Simulation summary

At the DFT-r2SCAN level, a Ga atom (bonded to 5 O; 2.94 Å from the defect) at interstitial H (charge +1; as a hydroxyl; nearest metals In at 2.5 Å, Zn at 2.6 Å, Zn at 2.8 Å, Ga at 2.9 Å and Zn at 3.2 Å) in amorphous InGaZnO4 with a low mass density of 5.53 g cm⁻³ (remark: such values missed their lab check; a learned potential made the glass) shows a ⁷¹Ga quadrupole coupling C_Q (eQV_zz/h) of -17.4 MHz and a quadrupolar asymmetry of 0.21.